Simulation summary

At the transition-state theory on rev-vdW-DF2//r²SCAN+rVV10 (no better than guessing on published processes) level, the initial uptake of SiH4 with no inhibitor on bare Si(100), with buckled dimers (p(2×2)) versus amorphous Al2O3 with 7.2 OH per nm² (precursor at 10 Pa) (remark: this method missed its lab check on sticking probabilities; first steps on ideal surfaces, not a film's selectivity; one patch of a glass that a learned potential made; the slab has a lower form; this approach missed its lab check on selectivity; uptake on Al2O3 is rough) shows a log10[r$_{uptake}$(bare Si)/r$_{uptake}$(Al$_{2}$O$_{3}$)] at 400 °C of 3.4 and a log10[r$_{uptake}$(bare Si)/r$_{uptake}$(Al$_{2}$O$_{3}$)] at 500 °C of 2.7.